Task: estimate the ωB97M-V//ωB97X-D3(BJ) result for the gas-phase dissociation Co(CO)2(NO)(NCMe)⁺ → Co(CO)2(NO)⁺ + MeCN (NCMe: acetonitrile) (remark: not checked against measurements; spin-contaminated).
Answer: dissociation energy at 0 K 1.74 eV

Task: estimate the ωB97M-V//ωB97X-D3(BJ) result for SFCl⁻ formation by gas-phase elimination of atomic F from SF2Cl⁻ (remark: not checked against measurements).
Answer: dissociation energy at 0 K 3.85 eV

Q: What does ωB97M-V//ωB97X-D3(BJ) give for the fragmentation of gas-phase Al(NCO)2⁺ to NCO⁺ and neutral Al(NCO) (remark: not checked against measurements)?
A: The dissociation energy at 0 K is 7.24 eV.

Task: estimate the ωB97M-V//ωB97X-D3(BJ) result for the gas-phase dissociation Pb(OH)3⁻ → Pb(OH)2 + OH⁻ (remark: not checked against measurements).
Answer: dissociation energy at 0 K 2.86 eV

Task: estimate the ωB97M-V//ωB97X-D3(BJ) result for the gas-phase dissociation Ru(C2Me2)(CO)4⁺ → Ru(C2Me2)(CO)3⁺ + CO (C2Me2: 2-butyne) (remark: not checked against measurements; far from the other functionals).
Answer: dissociation energy at 0 K 0.92 eV

Task: estimate the ωB97M-V//ωB97X-D3(BJ) result for the gas-phase dissociation TeCl(SH)⁺ → TeCl⁺ + SH (remark: not checked against measurements).
Answer: dissociation energy at 0 K 2.47 eV

Q: What does ωB97M-V//ωB97X-D3(BJ) give for the gas-phase dissociation CF3Cl⁺ → CF3⁺ + Cl (remark: not checked against measurements)?
A: The dissociation energy at 0 K is 0.42 eV.

Q: What does ωB97M-V//ωB97X-D3(BJ) give for the gas-phase dissociation CoF(CO)2⁻ → CoF(CO)⁻ + CO (remark: not checked against measurements; unsure, as CCSD(T) disagrees; spin-contaminated)?
A: The dissociation energy at 0 K is 0.74 eV.

Task: estimate the ωB97M-V//ωB97X-D3(BJ) result for the gas-phase dissociation ZrCpCl⁻ → ZrCl + Cp⁻ (remark: not checked against measurements; a ground state's spin is unsure).
Answer: dissociation energy at 0 K 3.88 eV

Q: What does ωB97M-V//ωB97X-D3(BJ) give for the gas-phase dissociation Se(NMe2)⁻ → Se + NMe2⁻ (remark: not checked against measurements)?
A: The dissociation energy at 0 K is 3.39 eV.

Task: estimate the ωB97M-V//ωB97X-D3(BJ) result for loss of O⁺ from gas-phase TeOCl2⁺ leaving neutral TeCl2 (remark: not checked against measurements).
Answer: dissociation energy at 0 K 7.12 eV

Task: estimate the ωB97M-V//ωB97X-D3(BJ) result for the gas-phase dissociation MoHF2⁺ → MoF2 + H⁺ (remark: not checked against measurements).
Answer: dissociation energy at 0 K 7.13 eV

Q: What does ωB97M-V//ωB97X-D3(BJ) give for ZrOCl⁻(g) → ZrO(g) + Cl⁻(g) (remark: not checked against measurements; spin-contaminated; a ground state's spin is unsure)?
A: The dissociation energy at 0 K is 2.79 eV.

Task: estimate the ωB97M-V//ωB97X-D3(BJ) result for the gas-phase dissociation RuCpEt(CO)2⁻ → RuEt(CO)2 + Cp⁻ (remark: not checked against measurements).
Answer: dissociation energy at 0 K 2.05 eV

Q: What does ωB97M-V//ωB97X-D3(BJ) give for the gas-phase dissociation SnMe3(OH)⁺ → SnMe3⁺ + OH (remark: not checked against measurements)?
A: The dissociation energy at 0 K is 1.53 eV.

Q: What does ωB97M-V//ωB97X-D3(BJ) give for loss of H⁺ from gas-phase SnH(CF3)⁺ leaving neutral Sn(CF3) (remark: not checked against measurements)?
A: The dissociation energy at 0 K is 7.06 eV.